DFT results

PBEsol predicts that AgZn2InSe4 [Pm, #6] has a cell volume per atom of 25 Å³/atom.
PBEsol gives Cs4MgCdSn2 [C2/m, #12] (ordering with C2/m symmetry, 100% of pairs unlike) a cell volume per atom of 45 Å³/atom.